Compound & Space group & System & Method & Remark & Result \\
\hline
monoclinic PbCdAsSb & Cc, No. 9 & - & r2SCAN & - & mass per unit volume 6.461 g/cm³; average nearest-neighbour interatomic distance 2.720 angstrom; unit-cell parameter a 9.101 angstrom; b-axis lattice constant 9.103 angstrom; c 7.823 angstrom; lattice parameter β (conventional cell) 125.0 deg \\
Na2MgAlF7 & Imma & neutral F vacancy (next to 1 Al and 1 Mg), 44-atom cell & optB88-vdW & - & cell spin magnetic moment 1 Bohr magnetons \\
K5HBr4 & I4/mmm & (001) surface, 16.0 Å film & optB88-vdW & doubtful: it includes the strain energy of another functional's geometry & E$_{surf}$ 0.25 J/m² \\
AcPtI & - & neutral Pt vacancy in a sheet, 24-atom cell, from the pure elements & MACE-MPA-0 (machine-learned potential) & - & E$_{form}$ 1.72 eV \\
(10$\bar{1}$0) hexagonal AlZrMg surface & P$\bar{6}$2m, No. 189 & slab thickness = 13.6 Å & r2SCAN & - & average nearest-neighbour interatomic distance 2.851 angstrom; film thickness t from the outermost nuclear positions 11.86 angstrom; shortest interatomic distance 2.801 angstrom \\
Cu$_2$CeSi$_2$ & - & (100)-oriented slab, approximately 8 Å thick, with Y on the outermost Ce sites & MS0 & - & density of states N(E) averaged over approximately E$_F$ ± 0.2 eV 0.707 states/eV per atom \\
TlHf$_2$C MAX phase & - & - & r2SCAN+SOC & - & density of states N(E) averaged over approximately E$_F$ ± 0.2 eV 0.251 states/eV per atom \\
tetragonal Al$_3$N$_2$P & I$\bar{4}$m2, No. 119 & neutral Al monovacancy (V$_{Al}$) (next to 4 N), relative to the pure elements, supercell of 54 atoms & r2SCAN & - & E$_{form}$ 5.18 eV \\
Zr6Al2P & P-62m & (10-10) surface, 6.5 Å film & PBEsol & - & E$_{surf}$ 2.01 J/m² \\
rhombohedral PbK$_4$F$_6$ & R$\bar{3}$c, No. 167 & neutral K monovacancy (V$_{K}$) (8-fold site), supercell of 44 atoms & CAM-B3LYP & doubtful: the cell's symmetry or starting geometry may have kept it from a lower structure & calculated highest occupied to lowest unoccupied eigenvalue gap 0.889 eV; maximum site-projected spin moment 0.120 Bohr magnetons \\
monoclinic SnZnAg$_2$STe$_3$ & Cm, No. 8 & Bi substitutional on Te (Bi$_{Te}$) (site 2 of 2), 1 out of 12 & HSE06 & - & calculated highest occupied to lowest unoccupied eigenvalue gap 0.000 eV \\
(100) tetragonal Al$_2$Hf$_3$ surface & P4$_2$/mnm, No. 136 & slab thickness = 15.0 Å & HISS & doubtful: it includes the strain energy of another functional's geometry & E$_{surf}$ 2.22 J/m² \\
cubic GaZnPdRu & F$\bar{4}$3m, No. 216 & neutral Zn-on-Ga antisite (Zn$_{Ga}$), relative to the pure elements, supercell of 32 atoms & PBEsol & - & E$_{form}$ 0.71 eV \\
MgCr2Te4 & I41/amd & Ti substituting for Cr, 1 in 8 & PBEsol & - & unit-cell parameter a 8.143 angstrom; c 11.46 angstrom; mean distance between the dopant and its 6 nearest neighbours 2.780 angstrom; change in cell volume per atom 0.753 % \\
orthorhombic Nb$_2$TaTi$_3$Ge$_4$ & Amm2, No. 38 & - & OFR2 & doubtful: it includes the strain energy of another functional's geometry & alloy formation enthalpy from the Amm2 parent compounds Ti$_3$Ta$_3$Ge$_4$ and Ti$_3$Nb$_3$Ge$_4$ 7.200 meV atom⁻¹ \\
(11$\bar{2}$0) trigonal Zn$_2$BeMgTe$_4$ surface & P3m1, No. 156 & slab thickness = 10.6 Å & HISS & - & calculated lowest direct band-gap energy E$_{dir}$ 3.354 eV \\
HfTa4Nb2C7 & C2/m & - & r2SCAN+D3(BJ)-ATM & - & density of states N(E) averaged over approximately E$_F$ ± 0.4 eV 0.294 states/eV per atom \\
BeZn3Te4 & I-42m & Sb substituting for Te, 1 in 16 & MACE-MPA-0 (machine-learned potential) & - & substitution energy E$_{sub}$ 1.33 eV \\
tetragonal GaZnRh$_4$Sc$_2$ & P4/mmm, No. 123 & - & BEEF-vdW & - & volume per atom 15.3 A^3/atom \\
MgRhCoSi & F-43m & - & PBEsol & - & volume per atom 12.2 A^3/atom \\
monoclinic Ag$_2$Li$_3$Lu & C2/m, No. 12 & - & PET-OMAD-S (machine-learned potential) & - & compression modulus 41 GPa \\
MgTaPt2 & P4/mmm & (110) surface, 8.1 Å film & PBEsol & - & vacuum work function 4.56 eV \\
trigonal Al$_4$Hf$_8$CN$_3$ & P$\bar{3}$m1, No. 164 & - & N12-SX & - & density of states N(E) averaged over approximately E$_F$ ± 0.4 eV 0.275 states/eV per atom \\
Ga7PAs6 & R3m & neutral P-on-As antisite (site 4 of 6), 42-atom cell & PBEsol & - & calculated widest band gap in the vicinity of the Fermi level 0.580 eV; calculated highest occupied to lowest unoccupied eigenvalue gap 0.580 eV \\